Crystal, Symmetry, Theory, Remark, Harmonic average of the effective mass of holes over crystal directions [m_e]
Pb2AlTaO6, Fm-3m, LDA, -, 0.412
LiBa2AgSb2, P-6m2, LDA, doubtful: the gap is so narrow that the bands may be inverted, 0.100